Calculated properties

| compound | symmetry | system | functional | result |
|---|---|---|---|---|
| La3Ni2N3P2 | I4/mmm, #139 | neutral nitrogen self-interstitial, 50-atom simulation cell | DFT (r2SCAN) | mean density of states in a window of roughly ±0.4 eV centred on E_F 0.297 states/eV per atom |
| Li | Im-3m | - | DFT (r2SCAN) | mean density of states in a window of roughly ±0.4 eV centred on E_F 0.435 states/eV per atom |
| V12Ga3Sn | Pmmm, #47 | neutral vanadium antisite on the gallium site (site 2 of 2), 32-atom simulation cell | MS-B86bl | mean density of states in a window of roughly ±0.4 eV centred on E_F 1.228 states/eV per atom |
| La3Au8Al3 | P-1, #2 | neutral gold-site vacancy (site 4 of 4), 28-atom simulation cell | WC | mean density of states in a window of roughly ±0.4 eV centred on E_F 0.551 states/eV per atom |
| Ge10Si5C | Pm, #6 | germanium-site aluminum (site 3 of 10), 1 out of 20 | DFT (r2SCAN) | mean density of states in a window of roughly ±0.4 eV centred on E_F 0.106 states/eV per atom |
| NbMn4In | F-43m | - | DFT (PBEsol) | mean density of states in a window of roughly ±0.4 eV centred on E_F 1.157 states/eV per atom; spin polarization P close to the Fermi level 34.19 %; largest atomic spin magnetic moment 0.832 μB |
| MoIr2Al8 | Immm, #71 | neutral aluminum antisite on the iridium site, 44-atom simulation cell | r2SCAN+rVV10 | mean density of states in a window of roughly ±0.4 eV centred on E_F 0.302 states/eV per atom |
| BaLa2Se3 | P-3m1, #164 | - | hybrid DFT (HSE06) | mean density of states in a window of roughly ±0.4 eV centred on E_F 0.336 states/eV per atom |
| Rh2PtCuAl8 | C222, #21 | copper-site palladium, 1 out of 4 | HISS | mean density of states in a window of roughly ±0.4 eV centred on E_F 0.308 states/eV per atom |
| Ta2Al | I41/amd, #141 | neutral tantalum-site vacancy (next to 4 Al and 8 Ta), 24-atom simulation cell | HSEsol | mean density of states in a window of roughly ±0.4 eV centred on E_F 0.440 states/eV per atom |
| Hf2Zr2TaS10 | P-3m1, #164 | neutral interstitial oxygen, 45-atom simulation cell | rVV10 | mean density of states in a window of roughly ±0.4 eV centred on E_F 0.221 states/eV per atom |
| ZrCu4Zn | F-43m | neutral Zr-on-Cu antisite, 24-atom cell | hybrid DFT (HSE06) | mean density of states in a window of roughly ±0.4 eV centred on E_F 0.374 states/eV per atom |
| Ti3AlC | Cmcm, #63 | neutral titanium-site vacancy (15-fold site), 30-atom simulation cell | DFT (r2SCAN) | mean density of states in a window of roughly ±0.4 eV centred on E_F 0.695 states/eV per atom |
| Ti2ZnSb3 | P-4m2 | neutral Zn-on-Sb antisite (5-fold site), 24-atom cell | SOGGA | mean density of states in a window of roughly ±0.4 eV centred on E_F 0.706 states/eV per atom |
| VIr3 | Pm-3m, #221 | - | HSEsol | mean density of states in a window of roughly ±0.4 eV centred on E_F 0.362 states/eV per atom |
| CaCuBN | P4/nmm | Pb substituting for Ca, 1 in 8 | DFT (r2SCAN) | mean density of states in a window of roughly ±0.4 eV centred on E_F 0.253 states/eV per atom |
| Y3CuAl3 | P-1, #2 | neutral copper-site vacancy, 28-atom simulation cell | DFT (r2SCAN) | mean density of states in a window of roughly ±0.4 eV centred on E_F 0.784 states/eV per atom |
| Ta2PdC | R-3m, #166 | neutral carbon-site vacancy, 28-atom simulation cell | DFT (PBEsol) | mean density of states in a window of roughly ±0.4 eV centred on E_F 0.586 states/eV per atom |
| La2Ir5Ni5 | Pmmm, #47 | iridium-site silver (next to 4 Ir and 4 Ni), 10% Ag-doped | DFT (PBEsol) | mean density of states in a window of roughly ±0.4 eV centred on E_F 0.974 states/eV per atom |
| BaMg7Al5 | Cm, #8 | neutral magnesium-site vacancy (next to 6 Al, 1 Ba and 7 Mg), 26-atom simulation cell | MS0 | mean density of states in a window of roughly ±0.4 eV centred on E_F 0.408 states/eV per atom |
| TaZn2Al5 | C2/m, #12 | - | hybrid DFT (HSE06) | mean density of states in a window of roughly ±0.4 eV centred on E_F 0.308 states/eV per atom |
| Zr3Pd12In | P4/mmm | neutral Zr vacancy (site 2 of 2), 32-atom cell | optB88-vdW | mean density of states in a window of roughly ±0.4 eV centred on E_F 0.547 states/eV per atom |
| CuF3 | Im-3, #204 | neutral fluorine-site vacancy, 32-atom simulation cell | DFT (r2SCAN) | mean density of states in a window of roughly ±0.4 eV centred on E_F 0.392 states/eV per atom |
| AuCu6Sn5 | P-6m2 | Pt substituting for Cu (site 1 of 3), 1 in 18 | optB88-vdW | mean density of states in a window of roughly ±0.4 eV centred on E_F 0.354 states/eV per atom |